Simulation summary

Calculations on the reactant complex of the gas-phase ligand exchange Ir(C2H4)2Cp + AlH3 → IrH(C2H4)2 + AlH2Cp (singlet) with PW6B95-D3(BJ)//ωB97X-D3(BJ) (remark: not checked against measurements) yield an enthalpy at 298 K relative to the separated reactants of -85.9 kJ/mol. With r²SCAN+rVV10, we obtain for the reaction PH3(g) → PH2* + H* (dissociative adsorption; PH2 goes to the Si atom and H to the C atom) at the two atoms of one dimer (bare Si and bare C) on clean Si(001)-(2×1) surface (2.36 nm² supercell) (remark: not checked against measurements) a reaction energy (from the separated reactants to the product) of -2.47 eV. Calculations on a Zn atom (neighbours O at 1.92, 1.94, 1.96 and 2.02 Å; nearest metal Ga at 2.70 Å; 2.36 Å from the defect) at interstitial H (charge 0; as H on metal; nearest metals Zn at 1.7 Å, Zn at 1.7 Å, Zn at 2.4 Å, Ga at 3.0 Å and Ga at 3.3 Å) in a-Ga-Zn-O (cation ratio Ga:Zn = 1:5) with r2SCAN (remark: a learned potential made the glass; this form is never the stable one in HSE06) yield a net s spin on the atom (in its PAW sphere) of -0.002 electrons, a net p spin on the atom (in its PAW sphere) of -0.002 electrons and a net d spin on the atom (in its PAW sphere) of 0.002 electrons. With r2SCAN, we obtain for the S$_{\mathrm{Si}}$–O$_{\mathrm{i}}$ center in Si-I (charge +1, C1 symmetry, atom: the defect's O, with 2 Si as neighbours) a single-atom (Einstein) wavenumber (stiffest axis, with all other atoms held) of 988 cm-1, a single-atom (Einstein) wavenumber (middle axis, with all other atoms held) of 289 cm-1 and a single-atom (Einstein) wavenumber (softest axis, with all other atoms held) of 171 cm-1. With ωB97M-V//ωB97X-D3(BJ), we obtain for the gas-phase dissociation Ti(NHMe)(OMe)3⁺ → Ti(OMe)3 + NHMe⁺ (rearranged) (remark: not checked against measurements) a dissociation energy at 0 K of 1.49 eV. Calculations on interstitial H next to interstitial H in zinc-blende ZnS [F-43m] (in its lowest form at each charge) with HSE06 (remark: not checked against measurements) yield a relaxation volume (charge 0) of 6.7 Å³, a slope of the formation energy with tensile biaxial strain in the (001) plane (charge 0, minimum over orientations) of -34 meV/%, a slope of the formation energy with tensile biaxial strain in the (001) plane (charge 0, maximum over orientations) of -21 meV/%, a slope of the formation energy with tensile strain under uniaxial stress along [110] (charge 0, minimum over orientations) of -17 meV/% and a slope of the formation energy with tensile strain under uniaxial stress along [110] (charge 0, maximum over orientations) of -11 meV/%. With HSE06 ΔSCF on r²SCAN+rVV10 geometries, we obtain for a surface Hf atom (bonded to 7 O; 1.8 Å below the adsorbate-free surface's top heavy atom) beside reacted CF3COOH (split into C2F3O2 (on Hf) and H (on O)) on hydroxyl-covered monoclinic HfO$_2$($\bar{1}$11) with OH densities of 2.3 nm⁻² (terminal) and 2.3 nm⁻² (bridging) (adsorbate coverage of 0.76 per nm²) (remark: its lab check passed, but had no case like this; other products may be lower; less sure for a transition metal in a compound) a core-level Hf 4f7/2 binding-energy shift (relative to the substrate's own line) of 0.19 eV. Calculations on the reaction O-H* + SiH3Me → O-SiH2Me* + H2 (SiH3Me = methylsilane) on methylated amorphous SiO2 (a model of SiOCH), with 2.8 Si-CH3 and 1.4 OH per nm² (1.45 nm² cell) with HSE06-D3(BJ)//r²SCAN+rVV10 (remark: not checked against measurements; one patch of a glass that a learned potential made; the slab may have a lower form) yield a reaction energy (from the separated reactants to the adsorbed products) of -1.22 eV, a reaction energy (from the separated reactants to the separated products) of -1.15 eV and a desorption energy of the gaseous product of 0.07 eV.